Simulation summary

compound, case, functional, remark, result
N on O's site with added H near the interface of amorphous SiO2 on amorphous InGaZnO4 (model 2), 1.8 Å into the amorphous SiO2 from interface 1, HSE, one site in one model; shallow levels aren't counted; the passivant doesn't stay bonded at the defect; includes a wider rearrangement of the stack; a more oxidized form may be more stable, thermodynamically stable charge state with E_F at the valence band maximum of amorphous InGaZnO4 4 e
V_Al near the a-Al2O3/a-InGaZnO4 interface, 1.8 Å into the amorphous Al2O3 from interface 1, HSE, one site in one model; shallow levels aren't counted; includes a wider rearrangement of the stack, thermodynamically stable charge state with E_F at the valence band maximum of amorphous InGaZnO4 0.00 e; defect charge state with the Fermi level at the conduction band edge of amorphous InGaZnO4 -3 e